Simulation summary

compound  system  functional  remark  calculated band gap change due to dopant-induced lattice strain alone [eV]
Sb-site-doped GaSb (F-43m) with 5.5×10²⁰ S atoms per cm³ (3.12% of that sublattice)  periodic doping with neutral atoms, cell held at the pristine r2SCAN+rVV10 size and shape  r2SCAN  not checked against measurements; rough, as the carriers share unlike valleys  0.031